Formula, Symmetry, System, Functional, Remark, Result
Cd3Mg3S5Te, P3m1, -, r2SCAN, without LO-TO splitting, highest Γ-point phonon frequency 384 cm^-1
orthorhombic InTi3, No. 69, -, vdW-DF3-opt1, "doubtful: the average over energy may be far from the value at the Fermi level itself, and can even change the other way", electronic DOS in a window of about ±0.4 eV centered on the Fermi energy 1.147 states/eV per atom
tetragonal CaCo2SbSi, No. 107, -2.4% biaxial strain parallel to (001), optB88-vdW, -, electronic DOS in a window of about ±0.2 eV centered on the Fermi energy 0.488 states/eV per atom
monoclinic Ba6S2Se3Te, No. 12, -1% biaxial strain parallel to (001), PBEsol, -, lowest zone-centre optic mode frequency (negative when imaginary) 47.31 cm^-1; average high-frequency dielectric constant 5.551; directionally averaged long-wavelength refractive index 2.356
Pb4SnS5, C2/m, -, LDA, -, heat of formation -0.59 eV atom⁻¹
monoclinic ordered HgS0.2Se0.2Te0.6, No. 8, -, SevenNet-0 (machine-learned potential), -, bulk modulus B_0 35 GPa
FeB-type BMn, No. 62, +2% biaxial strain parallel to (100), optB88-vdW, -, electronic DOS in a window of about ±0.2 eV centered on the Fermi energy 0.509 states/eV per atom; spin polarization near the Fermi level 28.92 %; maximum local spin moment 1.929 μB
cubic Mn3Ni, No. 221, -, HISS, doubtful, calculated VBM–CBM gap 0.00 eV
rhombohedral ordered Ga0.2In0.8As0.6P0.4, No. 160, at 2 GPa, r2SCAN, -, lowest zone-centre optic mode frequency (negative when imaginary) 33.85 cm^-1
tetragonal InSc2Te2Y, No. 99, -0.8% biaxial strain parallel to (001), LDA+SOC, -, electronic DOS in a window of about ±0.2 eV centered on the Fermi energy 1.046 states/eV per atom
rhombohedral FrLuSe2, No. 166, "+1.6% biaxial strain parallel to (10-10), zero out-of-plane strain", PBEsol, -, calculated VBM–CBM gap 1.57 eV
orthorhombic Ge2Pd, No. 58, -, PBEsol, -, mean atomic volume 17.3 A^3/atom